First-principles data

crystal & space group & system & method & remark & result \\
\hline
tetragonal Ir$_2$CoNi(100) & No. 119 & 3.6 Å film & HSE & - & largest local spin magnetic moment μ$_{spin}$ 2.190 μ_B \\
tetragonal Sr$_2$Cu$_4$AsSb$_3$ & No. 115 & neutral As-on-Sb antisite defect (4-fold site), 30-atom cell, from the pure elements & GGA-PBEsol & - & formation enthalpy -0.26 eV \\
Ba2IrZnO6 & Fm-3m & Cl substituting for O, 1 in 18 & revM06 & not the ground state; doubtful: the moment doesn't fit the electron count, so bands are partly filled on this k-mesh & calculated largest gap near E$_F$ 0.255 eV; calculated E$_{LUMO}$ − E$_{HOMO}$ 0.000 eV; total magnetization of the cell 7.5 μ_B; largest local spin magnetic moment μ$_{spin}$ 1.752 μ_B \\
MgCd$_2$S$_3$ & - & film, in (10-10) orientation,, about 10 Å thick ({211} on the underlying cubic axes), with Mn for the outermost Cd & LDA & - & ionization potential (IP) 5.17 eV \\
rhombohedral IrRhNi$_2$Al$_4$ & No. 166 & - & HSE & - & calculated energy band gap 0.00 eV \\
Zr$_6$CuAs$_2$ & - & film, in (10-10) orientation,, about 13 Å thick (on the ordered crystal's own axes), with Nb for the outermost Zr & GGA-PBEsol & doubtful & N(E) within ~0.2 eV of E$_F$ 0.988 states/eV per atom; largest local spin magnetic moment μ$_{spin}$ 0.426 μ_B \\
monoclinic Y$_3$Zn$_4$Al$_7$ & No. 12 & Ga substitutional on Zn (9-fold site), 1 in 12 & LDA & - & N(E) within ~0.4 eV of E$_F$ 0.360 states/eV per atom \\
L12 UAl$_3$ & - & Si substitutional on Al, 1 in 24 & GGA-PBEsol & not the ground state; doubtful & total magnetization of the cell 17.21 μ_B \\
rhombohedral SrTiO$_3$ & No. 167 & La substitutional on Sr, 1 in 8 & GGA-PBEsol & doubtful & energy of substitution -1.15 eV \\
orthorhombic Ti$_3$NbMn$_4$ & No. 47 & - & TM & doubtful: it includes the strain energy of another functional's geometry & E$_{form}$ -0.23 eV/atom \\
tetragonal Co$_2$Ge & No. 129 & - & GGA-PBEsol & - & mean atomic volume 11.8 A^3/atom \\
D022 TaAl$_3$ & No. 139 & vanadium substitutional on Ta, 1 in 9 & r²SCAN+SOC & - & N(E) within ~0.4 eV of E$_F$ 0.172 states/eV per atom \\